Simulation summary

With PBEsol, we obtain for Fe$_{3}$Sn$_{4}$ (space group C2/m) (under 4.5 GPa pressure) a d$_{max}$ from Fe to its first coordination shell of 2.766 angstrom and a relative change in volume ΔV/V$_{0}$ of -3.827 %.